formula & symmetry & functional & result \\
\hline
TaPd4PtAu4 & Cmmm & r2SCAN meta-GGA & density 16.37 g/cm3; formation energy with respect to competing phases 0 meV atom⁻¹; atomisation energy per atom 4.69 eV/atom; density of states at the Fermi level 0.42 per eV per atom \\
V$_{2}$FePd$_{3}$ & P4/mmm & r2SCAN meta-GGA & density 9.44 g/cm3; formation energy with respect to competing phases 144 meV atom⁻¹; atomisation energy per atom 4.51 eV/atom; density of states at the Fermi level 0.78 per eV per atom \\
SrB$_{2}$O$_{4}$ (strontium metaborate) & Pbcn & r2SCAN meta-GGA & density 3.34 g/cm3; formation energy with respect to competing phases 7 meV atom⁻¹; atomisation energy per atom 6.56 eV/atom \\
Ir$_{2}$TaGa & P4/mmm & r2SCAN meta-GGA & density 17.45 g/cm3; formation energy with respect to competing phases 195 meV atom⁻¹; atomisation energy per atom 6.72 eV/atom; density of states at the Fermi level 0.55 per eV per atom \\